Computed values

HSE06-D3(BJ)//r²SCAN+rVV10 predicts that the reaction Ga(dmae)2* + F* + Hdmae(g) → Ga(dmae)3* + HF(g) (dmae = 2-dimethylaminoethoxide) at a top Ga atom (originally bonded to 3 F and 2 O) on fluorinated β-Ga2O3(010) with 11.6 F/nm² (1.37 nm² surface cell) (remark: not checked against measurements; a state may be metastable; crowded by its periodic images; the surface is metastable, as it has a lower form) has a reaction energy of the ligand's uptake of -0.17 eV.
HSE06-D3(BJ)//r²SCAN+rVV10 predicts that the reaction Hf* + F* + NH3(g) → Hf(NH2)* + HF(g) at a top Hf atom (originally bonded to 6 F; already out on the surface, 6.3 Å from its lattice site) on surface-fluorinated monoclinic HfO2(-111) (F coverage: 18.3 atoms/nm²) (rebuilt surface geometry, in-plane cell area 1.31 nm²) (remark: not checked against measurements; the surface has many rebuilt forms, and lower ones may exist; the surface is metastable, as it has a lower form) has a reaction energy of the ligand's uptake of 0.77 eV.